| Crystal | Case | Functional | Remark | Result |
|---|---|---|---|---|
| interstitial O near the interface of SiO2 on Si0.75Ge0.25(001) strained to Si | 2.4 Å into the amorphous SiO2 from interface 1, bonded to 2 Si at charge 0, bonded to 2 Si at charge -2 | HISS | one site in one model; the defect moves or rebonds away from this site; its depth differs with its charge; the same calculation in HSE06 missed its lab check | transition level above valence band of Si0.75Ge0.25 (0/-1) 0.25 eV; transition level above valence band of Si0.75Ge0.25 (-1/-2) 1.10 eV |
| Ge_i near the HfO<sub>2</sub>/SiO<sub>2</sub>/Si<sub>0.75</sub>Ge<sub>0.25</sub>(001) interface (Si<sub>0.75</sub>Ge<sub>0.25</sub> strained to Si) | 0.3 Å into the Si0.75Ge0.25 from interface 4, the lower (001) face of Si0.75Ge0.25 against SiO2, bonded to 3 Ge + 2 Si at charge +2, bonded to 1 Ge + 1 H + 1 Si at charge -1 | HSE06 hybrid DFT | one site in one model; one charge is only metastable; this method missed its lab check | transition level above valence band of Si0.75Ge0.25 (+2/+1) -0.04 eV; transition level below conduction band of Si0.75Ge0.25 (+2/+1) 0.95 eV; transition level above valence band of amorphous HfO2 (+2/+1) 3.47 eV; transition level below conduction band of amorphous HfO2 (+2/+1) 2.09 eV; transition level above valence band of amorphous SiO2 (+2/+1) 4.04 eV; transition level below conduction band of amorphous SiO2 (+2/+1) 3.44 eV |